- La2FeAlO6 (P4/mmm): DFT (PBE) (remark: doubtful) largest spin moment on one atom 2.117 μB
- SnSi7C8 (Cm), ε = -4.5% along [001], all other strain components zero: DFT (PBE) mean electron mass 0.37 m_e
- Rb3Ca2Cl7 (I4/mmm): DFT-LDA mean electron mass 0.41 m_e
- germanane (germanium monohydride) (P-3m1): DFT-LDA elastic constant C33 18.34 GPa, elastic constant C44 14.14 GPa, Poisson's ratio (Hill average) 0.187
- Zn7S4Se3 (R3m), R3m order with 14% unlike pairs: DFT (PBE) energy relative to the R3m order with 29% unlike pairs -0.150 meV/atom
- HfPbO4 (P-4m2), pressurized to 5 GPa: DFT (PBEsol) lattice constant a 3.602 Å, lattice constant c 5.361 Å, density 10.73 g/cm³, mean distance to the nearest neighbour 2.080 Å, mean distance from the Pb site to its 4 nearest neighbours 2.118 Å
- Pb2ZrNbO6 (Pmm2): DFT (PBEsol) density 8.314 g/cm³, mean distance to the nearest neighbour 2.106 Å, lattice constant a 4.108 Å, lattice constant b 8.165 Å, lattice constant c 4.136 Å, mean distance from the Pb site to its 4 nearest neighbours 2.581 Å
- SbNbC2, sheet, on the lattice of SbVC2: HSEsol (remark: doubtful) electron affinity 5.5 eV